Simulation summary

Ag3Cu (space group P4/nmm), Au substituting for Ag (site 3 of 3), 1 in 24 | r2SCAN | a-axis lattice constant 2.897 Å | lattice parameter c 15.11 Å | mean dopant–neighbour distance over the 13 closest atoms 2.846 Å | change in average atomic volume 0.087 %
Sr2MgAu3Al4 (space group C222), Pb substituting for Al (site 1 of 3), 1 in 12 | r²SCAN+SOC | N(E) within ~0.4 eV of E_F 0.443 states/eV per atom
F6 Mn1 Ni1(11-20) surface (space group No. 148), 7.4 Å thick | r²SCAN+rVV10 (remark: doubtful: it includes the strain energy of another functional's geometry) | surface energy per unit area 1.30 J/m2
Nb5Te (space group Cmmm) | PET-OMat-S (machine-learned potential) | G_H 29.59 GPa | Young's modulus (Voigt–Reuss–Hill average) 83.51 GPa | Poisson's ratio (Voigt–Reuss–Hill average) 0.411 | longitudinal sound velocity v_l (polycrystalline) 4.733 km s⁻¹ | aggregate shear-wave velocity V_S 1.838 km s⁻¹ | θ_D from elastic constants 233.7 K